First-principles data

ωB97M-V//ωB97X-D3(BJ) gives gaseous Cu(nacnac)(NH3) (name: ammine(N,N'-dimethyl-2,4-pentanediiminato)copper) (remark: the ion is at best metastable) a Cu 4s character of the excess-electron orbital in the fragmented anion of 63 %, a N 2p character of the excess-electron orbital in the fragmented anion of 4 %, an excess-electron orbital weight outside the occupied shells of the isolated atoms (dissociated anion) of 24 % and a ⟨r²⟩^(1/2) of the extra electron's orbital in the dissociated anion of 3.0 angstrom.